moly disilicide (I4/mmm), P bound to the Mo vacancy, P coordinated by 7 Si and 1 Mo | RPBE on rescaled r2SCAN geometries (remark: not checked against measurements) | vacancy trapping energy of interstitial phosphorus neglecting zero-point energy (positive when trapping is favorable): 3.74 eV | energy released when the vacancy captures an interstitial P atom (positive if exothermic, with r²SCAN zero-point correction): 3.76 eV